| Crystal | Space group | Functional | Reflectance (450 nm) [%] | Reflectance (550 nm) [%] | Reflectance (633 nm) [%] | Reflectance (650 nm) [%] |
|---|---|---|---|---|---|---|
| Pr5Ru3Al2 | I213 | DFT-r2SCAN | 56 | 58 | 55 | 55 |
| ordered BaPd3Sn0.5Ge0.5 | C2/m | DFT-r2SCAN | 54 | 50 | 49 | 49 |
| Ca2LaRu | Cmcm | r2SCAN+rVV10 | 48 | 54 | 53 | 54 |
| Hf2Cu2Zn15 | R-3m | DFT-r2SCAN | 52 | 53 | 55 | 54 |
| C49 zirconium disilicide | - | DFT-r2SCAN | 52 | 53 | 53 | 53 |
| YHfPd6 | P4/mmm | DFT-r2SCAN | 64 | 59 | 55 | 54 |
| YPt5Al | P4/mmm | DFT-r2SCAN | 63 | 56 | 53 | 54 |
| Ba3Au2Bi2 | C2/m | r2SCAN+rVV10 | 43 | 37 | 33 | 33 |
| Ba2PtGa3 | Fmmm | DFT-r2SCAN | 37 | 60 | 63 | 63 |
| Pd5AgGa3 | P63/mcm | DFT-r2SCAN | 49 | 55 | 61 | 63 |
| Y3Mg3Ag2Au | P-62m | DFT-r2SCAN | 55 | 67 | 66 | 65 |
| Mg2RhAu5 | Pbam | DFT-r2SCAN | 60 | 59 | 63 | 63 |
| Au4Ga3 | I4/mmm | DFT-r2SCAN | 67 | 68 | 73 | 73 |
| Ba2PdCu2 | C2/m | DFT-r2SCAN | 42 | 42 | 47 | 48 |
| CaRhB | P4/nmm | r2SCAN+rVV10 | 28 | 48 | 53 | 53 |
| Sc4RuInGa2 | R-3m | DFT-r2SCAN | 52 | 47 | 47 | 49 |
| RhSe | Cmcm | r2SCAN+rVV10 | 42 | 37 | 34 | 34 |
| Y3Bi2As | P-3m1 | r2SCAN+rVV10 | 39 | 41 | 42 | 41 |
| CaTiIr2Ge | I-4m2 | DFT-r2SCAN | 53 | 48 | 41 | 39 |
| LaCoGe3 | I4mm | DFT-r2SCAN | 49 | 57 | 58 | 57 |
| Nb6VAu | Cmmm | DFT-r2SCAN | 56 | 63 | 66 | 67 |
| Mg6Cu2In | Immm | DFT-r2SCAN | 82 | 84 | 84 | 84 |
| Sc5NiIn4 | P4/mmm | DFT-r2SCAN | 49 | 47 | 44 | 44 |
| TbNi4Si | Cmmm | DFT-r2SCAN | 53 | 61 | 63 | 64 |
| BaYPt2 | P4/mmm | DFT-r2SCAN | 53 | 49 | 49 | 49 |
| V6IrSb | Pm-3 | DFT-r2SCAN | 64 | 66 | 64 | 65 |
| La2Rh2Zn | Immm | DFT-r2SCAN | 46 | 47 | 47 | 48 |
| NbCoAuZn | P4mm | DFT-r2SCAN | 47 | 56 | 57 | 59 |
| Sc2MgPd4Al | R-3m | DFT-r2SCAN | 33 | 41 | 48 | 54 |
| Mg3Au13 | P4mm | DFT-r2SCAN | 50 | 65 | 83 | 85 |
| Ca2Rh4InSn3 | P-4m2 | DFT-r2SCAN | 49 | 57 | 62 | 63 |
| Sr2AgAu2 | Immm | DFT-r2SCAN | 48 | 58 | 62 | 62 |